Calculated properties

Within DFT-HSE06, NbVCo2Sn2 (Pm) is found to have a theoretical VBM–CBM gap of 1.28 eV.